DFT results

At the DFT (PBE) level, CeAu4Si2 in Cmmm (-3% biaxial strain in the (100) plane) shows a net magnetic moment μ of 0.09 μ_B/atom. According to HSEsol, spinel CdCr2O4 has a net magnetic moment μ of 0.86 μ_B/atom.